DFT results

| formula | space group | functional | remark | energy relative to the composition-weighted average of Mo2S2SeTe and Ti2S2SeTe in their Pm forms [meV atom⁻¹] |
|---|---|---|---|---|
| TiMo3S4Se2Te2 | Cm, monoclinic | rVV10 | doubtful: the cell and its end members may not have kept one structure | 28.96 |